Simulation summary

orthorhombic CaIn<sub>4</sub>Pd<sub>2</sub>Sr in Amm2
functional: r2SCAN
distance between the nearest palladium and indium atoms: 2.76 angstrom
distance between the nearest calcium and palladium atoms: 2.98 angstrom
distance between the nearest strontium and palladium atoms: 2.99 angstrom